DFT results

Task: estimate the DFT-r2SCAN result for ZrCo<sub>2</sub>Si<sub>2</sub>(103) (I4/mmm) (remark: on (103), nearest to Co).
Answer: CH<sub>4</sub> dissociated-state energy with the fragments next to each other (r2SCAN meta-GGA) 0.40 eV

Q: What does DFT-r2SCAN give for ScFeP (Pnma)?
A: The calculated density is 5.05 g/cm^3, the E<sub>compound</sub> − E<sub>competing</sub> phases is 62 meV per atom, the cohesive energy is 5.09 eV/atom and the density of states at the Fermi energy is 0.19 per eV per atom.

Q: What does DFT-r2SCAN give for C15 SrPd<sub>2</sub>(311)?
A: The γ<sub>surf</sub> is 1.07 J m-2.

Q: What does DFT-r2SCAN give for TlBaBiF<sub>6</sub> (Cmcm)?
A: The net magnetization is 0.00 μB per atom.

Task: estimate the r²SCAN+rVV10 result for AgCuBr<sub>2</sub> (I-42d).
Answer: net magnetization 0.00 μB per atom

Q: What does DFT-r2SCAN give for palladium tetrafluoride (PdF<sub>4</sub>) (I4<sub>1</sub>md)?
A: The net magnetization is 0.00 μB per atom.

Task: estimate the DFT-r2SCAN result for Zr<sub>3</sub>Nb<sub>2</sub>Ga<sub>4</sub> (P6<sub>3</sub>/mcm).
Answer: ΔH<sub>f</sub> -0.58 eV/atom

Q: What does DD-r²SCANH with spin-orbit coupling give for barium pyrophosphate (Ba<sub>2</sub>P<sub>2</sub>O<sub>7</sub>) (C2/c)?
A: The theoretical band gap is 9.15 eV.

Task: estimate the DFT-r2SCAN result for Ba3V2O8 (R-3m).
Answer: E<sub>ST</sub> (electron) 0.72 eV, self-trapped electron level depth 1.74 eV and energy level below the CBM of an electron self-trapped on V 1.74 eV

Q: What does DFT-r2SCAN give for Ac<sub>2</sub>BiTe (I4<sub>1</sub>/amd)?
A: The theoretical band gap is 0.00 eV.

Task: estimate the DFT code (r²SCAN) result for CuGaO<sub>2</sub> grown in a hydrogen ambient (10^−2 bar, 1100 °C, anion share 1, Cu share 0) with Na at a doping level of 10^19.75 cm⁻³ and given a post-growth anneal at 400 °C (remark: hydrogen from H2 or its compound with the anion, whichever gives it the lower chemical potential).
Answer: log10 hole carrier concentration (cm-3) 20.17, common logarithm of the solubility per cubic centimeter 20.49 and supersaturation of the dopant -0.214 eV

Task: estimate the DFT-r2SCAN result for Ti<sub>4</sub>GaSi<sub>7</sub> (I-4m2).
Answer: net magnetization 0.00 μB per atom

Task: estimate the HSE (33% exact exchange) defect energies in mass action result for SnS (dopant: Na, doping density: 10^18.68/cm³, growth: 340 °C at anion share 1).
Answer: log10 hole carrier concentration (cm-3) 18.71, log10(compensating charge concentration [cm^-3]) 12.38 and supersaturation of the dopant -0.128 eV

Task: estimate the r²SCAN+rVV10 result for rhombohedral lanthanum oxyfluoride.
Answer: theoretical band gap 4.75 eV

Task: estimate the DFT-r2SCAN result for Cs3WO4F (I4/mcm).
Answer: net magnetization 0.00 μB per atom

Q: What does DFT-r2SCAN give for MgTi<sub>3</sub>Mo<sub>2</sub>Cu<sub>2</sub> (P4/mmm)?
A: The net magnetization is 0.00 μB per atom.

Task: estimate the PET-MAD, by classical dynamics result for RbLi3ZnO3 (Cmme, No. 67) (element: Li, temperature: 600, vacancies: 2).
Answer: E<sub>a</sub> for Li diffusion (2% Li-site vacancies, uMLIP-MD) 0.41 eV

Q: What does DD-r²SCANH with spin-orbit coupling give for UWO<sub>6</sub> (R-3)?
A: The E<sub>g</sub>^dir − E<sub>g</sub> (DD-r2SCANH) is 0.20 eV.

Task: estimate the DFT-r2SCAN result for CaPd5 (P4/mmm) (remark: the magnetic order is undecided).
Answer: maximum on-site magnetic moment 0.27 Bohr magnetons, volume magnetization μ<sub>0M</sub> 0.07 T, magnitude of the spin polarisation of the Fermi-level density of states 28 % and energy of the lowest non-ferromagnetic order relative to the ferromagnetic state 0.0 meV per magnetic atom

Q: What does our DFT code (PBEsol) give for Si: the Si(001) surface with 1 C, 3 O and 2 H added, structure 0c27e3?
A: The relative energy (starting structure = 0) is -0.30 eV.

Task: estimate the DFT-r2SCAN result for ZnBe<sub>2</sub>O<sub>3</sub> (Cc).
Answer: shear modulus of elasticity 105 GPa and E 266 GPa

Task: estimate the r²SCAN+rVV10 result for PbSi<sub>2</sub>O<sub>5</sub> (Pmn2<sub>1</sub>).
Answer: calculated density 4.99 g/cm^3 and cohesive energy 5.98 eV/atom

Q: What does DFT-HSE06 give for Ba<sub>4</sub>Bi<sub>2</sub>O (I4/mmm)?
A: The theoretical smallest direct gap is 1.05 eV.

Task: estimate the r²SCAN+rVV10 result for Ni<sub>3</sub>AgGe (P-3).
Answer: calculated density 9.70 g/cm^3, E<sub>compound</sub> − E<sub>competing</sub> phases 38 meV per atom, cohesive energy 4.57 eV/atom and density of states at the Fermi energy 0.51 per eV per atom

Task: estimate the DFT-HSE06 result for strontium thiocyanate (Sr(SCN)<sub>2</sub>) (C2/c).
Answer: theoretical band gap 5.01 eV

Task: estimate the r²SCAN+rVV10 result for Al<sub>2</sub>TeSe<sub>2</sub>(100) (Cc).
Answer: ionisation energy I at the semilocal level 5.24 eV and electron affinity (semilocal DFT) 3.81 eV

Q: What does DFT-HSE06 give for KPrTe2 (R-3m) (remark: 4f levels left out)?
A: The theoretical smallest direct gap is 2.64 eV.

Q: What does VASP (PBEsol with hybrid band edges) give for Be-doped (10^18.85 cm⁻³) GaAs alloyed with 40% GaSb and grown at 650 °C with an anion share of 0.5?
A: The log10 hole carrier concentration (cm-3) is 18.85, the log10(compensating charge concentration [cm^-3]) is 14.28 and the supersaturation of the dopant is -0.347 eV.

Q: What does our DFT code (PBEsol) give for SiO2: α-quartz with 1 B added, and 1 O and 1 Si removed, in charge state −1, structure 019293?
A: The relative energy (starting structure = 0) is -4.18 eV.

Q: What does DFT-r2SCAN give for NaLi<sub>3</sub>SiO<sub>4</sub> (P1)?
A: The ΔH<sub>f</sub> is -2.47 eV/atom.

When HgAl2S4 (I-4) is measured, the density is 4.11 g/cm³ (tetragonal, chalcopyrite type, X-ray density).
Task: estimate the DFT-r2SCAN result for defect chalcopyrite HgAl<sub>2</sub>S<sub>4</sub>.
Answer: calculated density 3.99 g/cm^3, E<sub>compound</sub> − E<sub>competing</sub> phases -32 meV per atom and cohesive energy 3.77 eV/atom

Q: What does HSE06+D3 give for PbHg<sub>2</sub>Cl<sub>8</sub> (C2/m)?
A: The net magnetization is 0.00 μB per atom.